First-principles data

PBEsol run on HoCoSi [Pnma] (remark: 4f moments left out) finished: total magnetic moment per atom = 0.00 μB/atom
r²SCAN run on Tl8YBi7O16 [P2] finished: total magnetic moment per atom = 0.00 μB/atom